Simulation summary

Calculations on W3MoO12 [P4] with PBE yield a calculated band gap of 0.70 eV.
Calculations on TlBiS2 [#166] with PBE0@PBE yield a calculated band gap of 1.45 eV. When it is measured, the band gap is 0.4 eV.
Calculations on B3Al2Sb5 [#119] with r2SCAN+D3(BJ) yield a calculated band gap of 0.24 eV.
Calculations on CdLiBi [#129] (on the lattice of MgLiBi) with PBEsol yield a calculated band gap of 0.00 eV.